r2SCAN ΔSCF on r2SCAN+rVV10 geometries predicts that a surface O atom (bonded to O and 3 Hf; 4.6 Å below the adsorbate-free surface's top heavy atom; one of 2 alike) beside reacted ClF3 (split into ClF (with no bond to the surface) and 2 × F (on Hf)) on amorphous HfO2 with 6.7 OH per nm² (coverage 0.84 per nm²) (remark: its lab check passed, but had no case like this; one small patch, and a learned potential made the glass; other products may be lower; less sure, as electrons probably drifted into a level that the hole pulls down) has an O 1s core-electron binding energy (CEBE) from the adsorbate-free substrate's vacuum level on a scale anchored to one measured line of 536.69 eV, an oxygen 1s core-electron binding energy shift (ΔCEBE) from the same level in the substrate of 2.34 eV and an O 1s final-state shift vs. the substrate line of 0.05 eV.
transition-state theory on r2SCAN+rVV10 gives the reaction Si-O + NH3 → Si-NH2 + H-O of one molecule with one Si-O bond in a-Si2N2O (one bond chosen as representative, 1.61 Å long, coordination 3 O + 1 N at the attacked Si and 2 Si at the leaving O, angle at that O 122°) (remark: not checked against measurements; a learned potential made the glass; other bonds change too; the attacked bond doesn't fully break; no tunnelling or back reaction) a log₁₀ k_eff (effective rate per bond in s⁻¹, equilibrium with 1 bar gas, 400 °C) of -17.8 and a log₁₀ k_eff (effective rate per bond in s⁻¹, equilibrium with 1 bar gas, 900 °C) of -8.2.
r2SCAN-D4//ωB97X-D3(BJ) predicts that the gas-phase dissociation SiCl(OMe) → SiCl + OCH3 (remark: not checked against measurements) has a D_0 of 4.55 eV.
r2SCAN+rVV10 gives Os grown pseudomorphically on Rh(100) (1 ML film) an electron work function of 5.61 eV, a minimum interatomic distance between the first monolayer and substrate Rh of 2.60 angstrom, a net atomic charge from Bader analysis, per first-layer atom of 0.03 e, a top-layer spin magnetic moment per atom (Hirshfeld, absolute value) of 0.00 Bohr magnetons and a d-band centre of the outermost atomic layer, referenced to the Fermi energy of -1.63 eV.
CCSD(T)//ωB97X-D3(BJ) gives the gas-phase dissociative ionization e⁻ + BMe(OH)2 → BMe(OH)⁺ + OH + 2 e⁻ (remark: not checked against measurements) a reaction threshold energy from thermochemistry at 0 K of 12.53 eV.
LAK gives oP10-chromium tetraboride (crystal structure from r2SCAN, cell edges c, a, b in order of increasing length) a specific Sharvin conductance, (001) plane of 0.0935 ×10¹⁵ S/m², a specific Sharvin conductance, (100) plane of 0.214 ×10¹⁵ S/m², a specific Sharvin conductance, (010) plane of 0.181 ×10¹⁵ S/m², a specific Sharvin conductance, (110) plane of 0.199 ×10¹⁵ S/m², a specific Sharvin conductance, (101) plane of 0.137 ×10¹⁵ S/m² and a specific Sharvin conductance, (011) plane of 0.123 ×10¹⁵ S/m².
HSE06 on r2SCAN geometries predicts that a Zn atom (neighbours O at 1.89, 1.92, 2.05 and 2.08 Å; nearest metal In at 2.92 Å; 2.36 Å from the defect) at interstitial H (charge +1; as a hydroxyl; nearest metals Zn at 2.4 Å, In at 2.5 Å, In at 2.7 Å, In at 2.7 Å and Zn at 3.6 Å) in underdense amorphous InGaZnO4 of density 5.24 g/cm³ (remark: such values missed their lab check; a learned potential made the glass) has a ⁶⁷Zn NQCC (C_Q) of 21.7 MHz and an electric-field-gradient (EFG) asymmetry η of 0.88.
DFT-PBEsol predicts that InP (indium phosphide) (F-43m) (constant hydrostatic P = −2 GPa, (111)[11-2] shear, other σ_ij relaxed, stress and strain referenced to the state under P alone) (remark: not checked against measurements; another distortion may set in much earlier) has a theoretical strength in shear τ_th (first local maximum of the Cauchy stress) of 4.37 GPa and an engineering shear strain γ at the ideal shear strength of 35 %.
r2SCAN-D4//ωB97X-D3(BJ) predicts that the gas-phase dissociative electron attachment e⁻ + BCl2(NMe2) → BCl2⁻ + NMe2 (remark: not checked against measurements) has a reaction threshold energy from thermochemistry at 0 K of 3.87 eV.
r2SCAN+rVV10//rev-vdW-DF2 predicts that Mo(N(CH3)2)4 adsorbed on Mo(110) precovered with 11.4 Si per nm² (periodic surface cell of 1.75 square nanometres) (remark: the same calculation in rev-vdW-DF2 missed its lab check on clean surfaces; includes a transfer of charge that depends on the cell, and is probably overstated) has a chemisorption or physisorption energy (negative if bound) of -1.72 eV.
PBEsol on r2SCAN geometries predicts that Rh_i in amorphous W2N (initially placed in the largest voids and relaxed, averaged over sites) (remark: the same calculation in r2SCAN missed its lab check; a learned potential made the glass; the glass settled further at some sites; single hops understate the barrier to diffusion) has a lowest hopping barrier (single jump) of 1.77 eV and an E_sol at the TS of the minimum-barrier hop (vs. bulk Rh) of 1.48 eV.
transition-state theory on HSE06-D3(BJ)//r2SCAN+rVV10 predicts that the reaction O-[C4H12NSi]* + WCl5 → O-WCl4* + [C4H12NSi]Cl at a full inhibitor layer of bis(dimethylamino)dimethylsilane (bound by SiMe2(NMe2)2 + H* → SiC4H12N* + C2H7N; 2.1 per nm²), less one molecule per cell, on amorphous SiO2 with 4.1 OH/nm² (at a gas pressure of 10 Pa, in a 1.45 nm² simulation cell) (remark: not checked against measurements; one patch of a glass that a learned potential made; the reference layer relaxed to a lower form; the slab has a lower form; with estimated vibrations) has a log10 of the net rate per site in s⁻¹ at 250 °C, ignoring competing reactions of -13.7, a log10 of the net rate per site in s⁻¹ at 400 °C, ignoring competing reactions of -10.8 and a log10 of the net rate per site in s⁻¹ at 550 °C, ignoring competing reactions of -8.9.
r2SCAN+rVV10 predicts that the reaction S (adatom) + Si (top layer) → S (top layer) + Si (adatom) (incorporation of an adatom) on clean Si(001)-2x1 with its in-plane lattice constant changed by −1.5% (2.29 nm² simulation cell) has an average S-surface bond length for an adsorbed S atom of 2.17 angstrom and an average bond length between S in the topmost layer and the host atoms of 2.33 angstrom.
ωB97M-V//ωB97X-D3(BJ) gives the gas-phase activation of CH4 by Ir(acac)(CO) to give the oxidative-addition product IrH(acac)(CH3)(CO) (acac: acetylacetonate) (remark: this method missed its lab check on transition metals' reaction enthalpies) a heat of reaction ΔH at 298 K of -117.1 kJ/mol, a Gibbs free energy of reaction at 100 °C and 1 bar of -67.4 kJ/mol, a Gibbs free energy of reaction at 200 °C and 1 bar of -54.0 kJ/mol, a Gibbs free energy of reaction at 300 °C and 1 bar of -40.8 kJ/mol and a Gibbs free energy of reaction at 400 °C and 1 bar of -27.8 kJ/mol.
hybrid DFT (HSE06) gives a Si dangling bond (backed by two Si and one Ge) with added OH near the interface of HfO2/SiO2 on Si0.75Ge0.25(001) strained to Si (0.5 Å beneath interface 1 in Si0.75Ge0.25, upper (001) Si0.75Ge0.25–SiO2 interface) (remark: one site in one model) a net magnetic moment (spin only) in charge state 0 of 0.00 Bohr magnetons.
RPBE ΔSCF on r2SCAN+rVV10 geometries predicts that a surface Ru atom (bonded to 9 Ru, and to Hf of the adsorbate; level with the adsorbate-free surface's top heavy atom) beside intact adsorbed HfI4 on bare (0001)-oriented ruthenium surface (adsorption density 0.99 nm⁻²) (remark: its lab check passed, but had no case like this; partly dissociated, with a bond stretched by over 18%) has an E_B(Ru 3d5/2) (E_F = 0, calibrated to one experimental line) of 279.48 eV and a ruthenium 3d5/2 core-electron binding energy shift (ΔCEBE) from the same level in the substrate of -0.52 eV.